First-principles data

RuCoSi4 (P4/mmm) was studied in PET-OMat-S (machine-learned potential), where its elastic constant C44 equals 72.77 GPa, its Poisson's ratio (Hill average) equals 0.369, its longitudinal speed of sound in a polycrystal equals 6.346 km/s, its transverse speed of sound in a polycrystal equals 2.896 km/s and its elastic Debye temperature equals 402.5 K. Within MACE-MPA-0 (machine-learned potential), Mg3HgZn2O6 (P3m1) is found to have an elastic constant C44 of 21.42 GPa. WC-type NbN (P-6m2) was studied in PET-OMat-S (machine-learned potential), where its elastic constant C44 equals 197.3 GPa. B₂Al₂Sb₃As (R3m) was studied in PET-OMAD-S (machine-learned potential), where its elastic constant C44 equals 25.39 GPa.